First-principles data

* monoclinic InGa3As4 (Cm), substitutional Sn on the As site (site 1 of 8), substituted fraction x = 1/24: SevenNet-l3i5+D3(BJ) (machine-learned potential) substitution energy 0.93 eV
* rhombohedral HfTi3C3N (R3m), substitutional Nb on the Ti site (site 2 of 3), substituted fraction x = 1/12: DFT-PBEsol substitution energy 0.38 eV
* B2 SrCd, substitutional Ca on the Sr site, substituted fraction x = 1/16: optB88-vdW (remark: doubtful: it includes the strain energy of another functional's geometry) substitution energy 0.05 eV
* NaOH (Pbcm), Cd substituting for Na, 1 in 8: DFT-PBEsol substitution energy 2.90 eV
* hexagonal rhenium diboride, substitutional C on the B site, substituted fraction x = 1/16: DFT (LDA) (remark: doubtful: it includes the strain energy of another functional's geometry) substitution energy 1.48 eV
* hexagonal GeSiC2 (P-6m2), substitutional Ga on the Ge site, substituted fraction x = 1/9: PBEsol+D3(BJ) (remark: doubtful: it includes the strain energy of another functional's geometry) substitution energy 1.49 eV
* A15 Zr3Sn, substitutional Y on the Zr site, substituted fraction x = 1/24: MACE-MPA-0 (machine-learned potential) substitution energy 0.42 eV
* orthorhombic SnSi3Ge4 (Amm2), substitutional Bi on the Ge site (next to 2 Si and 2 Sn), substituted fraction x = 1/16: DFT-PBE (remark: doubtful) substitution energy 1.33 eV
* monoclinic BiSb3SeTe5 (Cm), substitutional I on the Se site, substituted fraction x = 1/4: r2SCAN+D3(BJ) substitution energy 0.75 eV
* hexagonal TaMoS2Se2 (P-6m2), substitutional P on the S site, substituted fraction x = 1/8: PET-MAD-S 1.6 (machine-learned potential) (remark: doubtful: it includes the strain energy of another functional's geometry) substitution energy 1.92 eV
* LiCdC12 (P6/mmm), In substituting for Cd, 1 in 4: MACE-MPA-0 (machine-learned potential) substitution energy 0.18 eV
* rhombohedral Hf2CuAl3 (R-3m), substitutional Pb on the Al site, substituted fraction x = 1/12: PET-MAD-S 1.6 (machine-learned potential) substitution energy 1.82 eV
* rutile germanium dioxide, substitutional P on the O site, substituted fraction x = 1/16: BLYP (remark: doubtful: it includes the strain energy of another functional's geometry) substitution energy 6.22 eV
* AuBe5-type ZrNi5 (F-43m), substitutional Nb on the Zr site, substituted fraction x = 1/4: DFT-PBE substitution energy 0.70 eV
* Ti4C3N (R-3m), B substituting for N, 1 in 4: MACE-MPA-0 (machine-learned potential) substitution energy 2.98 eV
* carbon (C), substitutional B in a sheet, substituted fraction x = 1/54: DFT-PBE (remark: doubtful) substitution energy 0.58 eV